Computed values

amorphous SiO2 with 4.1 OH per nm², band of the bend of CH bonded to two C and Ru (the 3rd highest in wavenumber of 3 such; 5 modes per cell) at the reacting site before the step O-H* + O-Ru(EtCp)* → (O)2Ru* + EtCpH (earlier: Ru(EtCp)(dmpd) binds at O-H and loses dmpd as Hdmpd; dmpd = 2,4-dimethylpentadienyl), 1.5 nm² cell by PBEsol (remark: not checked against measurements; one small patch, and a learned potential made the glass; rough, from few k-points) -> infrared band strength per cell, summed over the two in-plane axes 30 km/mol
aminated monoclinic HfO2(001) with surface densities of 3.8 bridging NH2/nm² and 3.8 bridging OH/nm², band of the twist of NH2 bonded to two Hf (mixed with the wag of NH2 bonded to two Hf; 3 modes per cell) at the reacting site before the step N-H* + HfCl4 → N-HfCl3* + HCl, 1.1 nm² supercell by PBEsol (remark: not checked against measurements) -> IIR per cell (E ⊥ surface) 3.5 km/mol
β-Si3N4(0001) covered with NH2 (6.0 nm⁻²) and NH (6.0 nm⁻²), band of the antisymmetric Si-N stretch of N bonded to Hf and two Si (one mode per cell) at the reacting site before the step N-HfCl(NH2)2* + NH3 → N-Hf(NH2)3* + HCl (earlier: HfCl4 binds at N-H and loses Cl as HCl, then NH3 replaces the grafted group's Cl with NH2, releasing HCl (twice)), 1.5 nm² supercell by rev-vdW-DF2 (remark: not checked against measurements) -> IIR per cell (E ⊥ surface) 63 km/mol
fully H-covered Si(111) surface (one terminal H per first-layer Si), band of the symmetric Si-C stretch of CH3 bonded to Si (mixed with the bend of SiH bonded to three Si; one mode per cell) at the reacting site after the step Si-H* + SiMe3(NMe2) → Si-SiMe3* + HNMe2, 1.2 nm² supercell by r2SCAN+rVV10 (remark: not checked against measurements; the product may have lower forms) -> IIR per cell (E ⊥ surface) 3.5 km/mol
OH-terminated α-Al2O3(0001) with 15.3 bridging OH nm⁻², band of the bend of OH bonded to two Al and Hf (the higher in wavenumber of 2 such; 2 modes per cell) at the reacting site after the step O-H* + HfBr4 → O-HfBr3* + HBr, 1.4 nm² supercell by rev-vdW-DF2 (remark: not checked against measurements; the product may have lower forms) -> IIR per cell (E ⊥ surface) 110 km/mol